r2SCAN with semicore states run on amorphous InGaZnO_x (In/Ga/Zn molar ratio 1/3/6), Ga atom (bonded to 4 O at 1.83 to 1.88 Å), quenched, defect-free, sample ID 3 (remark: such values missed their lab check; a learned potential made the glass) finished: ⁷¹Ga C_Q = 10.2 MHz
r2SCAN-D4//ωB97X-D3(BJ) run on gaseous BH2(NMe2), name: (dimethylamino)borane (remark: not checked against measurements) finished: adiabatic ionization energy = 8.93 eV